r²SCAN run on ZnZrO3 (space group R-3) finished: mean electron effective mass = 1.98 electron masses
WC run on NaLi2Sb (space group Amm2, orthorhombic) finished: mean electron effective mass = 0.15 electron masses
MGGAC run on SrCaAlTaO6 (space group F-43m, cubic) finished: mean electron effective mass = 0.84 electron masses
r²SCAN run on Be6S5O (space group P31m, trigonal) finished: mean electron effective mass = 0.50 electron masses
v2-sregTM run on AuCuSc2Te4 (space group I-42m, tetragonal) finished: mean electron effective mass = 0.46 electron masses
r²SCAN run on NaLi3Te2 (space group P-4m2, tetragonal) (remark: doubtful) finished: mean electron effective mass = 0.39 electron masses
DFT-LDA run on RbSnP (space group R3m, rhombohedral) finished: mean electron effective mass = 0.12 electron masses
optB88-vdW run on LiCdBiF6 (space group P3, trigonal) finished: mean electron effective mass = 1.06 electron masses
TASK run on Ba2Mg2Te3Se (space group Pm, monoclinic) (remark: doubtful) finished: mean electron effective mass = 0.53 electron masses
rVV10 run on WMo2S4Te2 (space group Cm, monoclinic) finished: mean electron effective mass = 0.65 electron masses
GGA-PBEsol run on PbSi4C5 (space group Imm2) (remark: doubtful) finished: mean electron effective mass = 0.30 electron masses
GGA-PBEsol run on MgZnCdSSe2 (space group Cc) finished: mean electron effective mass = 0.15 electron masses